Computed values

## GePtS$_{4}$ (No. 10)
LDA results
remark: doubtful: it relaxed to a cell whose proportions differ from the given one's by over 8%
mean atomic volume: 17.8 Å³ per atom

## AuBaSc (No. 129)
r2SCAN results
mean atomic volume: 30.1 Å³ per atom